First-principles data

r2SCAN meta-GGA run on BaCa2LaPd (P4/mmm) finished: states at the Fermi level per eV per atom of its element (Ba 5d) = 1.05, states at the Fermi level per eV per atom of its element (Ca 3d) = 0.35, states at the Fermi level per eV per atom of its element (La 5d) = 0.83, states at the Fermi level per eV per atom of its element (La 4f) = 0.088, states at the Fermi level per eV per atom of its element (Pd 4d) = 0.064
r2SCAN meta-GGA run on Pd2SiY (Pnma) finished: colour CIELAB (L*) = 78, colour CIELAB (a*) = -1, colour CIELAB (b*) = 7, colour CIELAB (C*) = 7
r²SCAN+rVV10 run on As2Ba2Cd2O (P63/mmc) finished: field gradient Vzz (Cd) = 4.04 ×10²¹ V/m², field gradient's asymmetry (Cd) = 0.00, field gradient Vzz (As) = -11.5 ×10²¹ V/m², field gradient's asymmetry (As) = 0.00, quadrupole coupling size (As) = 86.4 MHz, highest NQR line (As) = 43.2 MHz
r²SCAN+rVV10 shifted to the HSE06 gap run on CeK2ScTe4 (P2/m) finished: theoretical onset above band gap = 1.11 eV, onset of direct absorption at 10 per μm = 3.23 eV, direct absorption at 589 nm = 0.71 per μm, efficiency of an ideal solar cell 0.5 μm thick by direct absorption = 10.7 %
r2SCAN meta-GGA run on Cu2Ga2Ni5 (C2/m) finished: states at the Fermi level per eV per atom of its element (Ni 3d) = 0.89, states at the Fermi level per eV per atom of its element (Cu 3d) = 0.13, states at the Fermi level per eV per atom of its element (Ga 4s) = 0.068, states at the Fermi level per eV per atom of its element (Ga 4p) = 0.24
r2SCAN meta-GGA run on Co3GeZr4 (Pm) finished: bulk modulus = 124 GPa
r²SCAN+rVV10 run on Cs3CeBi2Se6 (C2/m) finished: nearest neighbours (Bi–Se) = 2.97 Å, nearest neighbours (Ce–Se) = 2.99 Å, nearest neighbours (Cs–Se) = 3.56 Å
r2SCAN meta-GGA run on B2Ni2Sm (C2/c) finished: formation energy = -0.56 eV per atom